Computed values

[r2SCAN+rVV10] chalcopyrite CuAlTe2, neutral V_Al defect, Al-rich regime: defect formation energy (no ionic relaxation) = 2.85 eV
[HSE06 hybrid DFT] monoclinic AuNb4P2S20 in C2/c: calculated min. direct gap = 0.32 eV
[r2SCAN with HSE06 band edges] NdOCl in P4/nmm, Fe on Nd's site (remark: 4f levels left out): (-1/-2) level's depth below the conduction band minimum = 0.15 eV
[r2SCAN with HSE06 band edges] hexagonal YInO3 in P63cm, O_i defect (remark: further charges may be stable): (0/-2) level relative to the valence band maximum = 2.17 eV, (0/-2) level's depth below the conduction band minimum = 1.40 eV
[r2SCAN meta-GGA] tetragonal Ti2Fe2Ir2ZnAl in P-4m2: Vzz at the Ir nucleus = 2.88 ×10²¹ V/m², EFG asymmetry parameter η at the Ir site = 0.58, magnitude of CQ(Ir) = 56.9 MHz, highest ν_NQR(Ir) = 30.0 MHz
[r2SCAN+SOC] orthorhombic BaAu2SnS4 in C2221, holes (remark: The undoped crystal's own electrons and holes change the coefficient by 10 μV/K or more up to 10¹⁸ per cm³ at 900 K, and the second set's often at heavier doping and lower temperature too. Those values hang on the gap, and on giving electrons and holes the same relaxation time. r2SCAN usually makes a gap too narrow. HSE06 gives these bands a gap of 1.40 eV): Seebeck coefficient S at T = 600 K and doping concentration 1e+21 cm⁻³ = 33 μV K⁻¹
[r2SCAN meta-GGA] hexagonal Na2Ta2(P2O7)3 in P63/m: polaron effective mass m*p (electron) = 7.1 m_0
[r2SCAN meta-GGA] monoclinic Sr2AuRhO6 in C2/m, 197Au Mössbauer spectrum: Au quadrupole splitting = 3.07 mm/s, Vzz at the Au nucleus = 28.7 ×10²¹ V/m², EFG asymmetry parameter η at the Au site = 0.23
[r2SCAN meta-GGA] orthorhombic La2CuMnSe5 in Cmc21, neutral V_Cu defect, Cu-rich regime: defect formation energy (no ionic relaxation) = 1.17 eV
[r2SCAN meta-GGA] monoclinic Ba3AuGa in C2/m, 197Au Mössbauer spectrum: Au quadrupole splitting = -1.50 mm/s, Vzz at the Au nucleus = -12.6 ×10²¹ V/m², EFG asymmetry parameter η at the Au site = 0.88
[r2SCAN+SOC] monoclinic V2SeS3 in C2/m: Se orbital magnetic moment (spin quantization axis along b) = 0.011 μB, Se orbital moment for magnetization along [−0.27 0 1] = 0.009 μB
[r2SCAN+rVV10 with HSE06 band edges] Hg2GeO4 in Fddd, Ge on Hg's site (remark: further charges may be stable): (+1/0) level relative to the valence band maximum = 2.24 eV